DFT results

compound & symmetry & functional & ⟨ε∞⟩ & long-wavelength index of refraction (isotropic average) \\
\hline
ordered Ra2SrSe2.5S0.5 & C2/m, #12 & GGA-PBEsol & 5.298 & 2.302 \\